First-principles data

## copper titanium oxide Cu2TiO5 (space group C2/c)
r²SCAN results
atomic volume: 10.0 Å^3/atom